Calculated properties

Crystal & System & Method & Remark & ⁶⁷Zn quadrupolar coupling constant C_Q [MHz] \\
\hline
amorphous oxide of Ga and Zn in the atomic ratio 1:5 & Zn atom (bonded to 5 O at 1.96 to 2.37 Å), sample 3, generated by quenching, no defect introduced & LAK on r2SCAN geometries & such values missed their lab check; a learned potential made the glass & -10.6 \\
amorphous oxide of In and Zn in the atomic ratio 1:2 & Zn atom (bonded to 4 O; 3.98 Å from the defect) at an O vacancy holding one H (charge -1; as H on metal; the missing O was bonded to 3 Zn; nearest metals Zn at 1.7 Å, Zn at 1.7 Å, Zn at 2.8 Å, Zn at 3.1 Å and In at 3.1 Å) & LAK on r2SCAN geometries & such values missed their lab check; a learned potential made the glass; it may ionize in a larger cell; metals trap two of the electrons, and in HSE06 such forms are almost never as stable as charge +1; includes a lasting rearrangement of the glass & 17.5 \\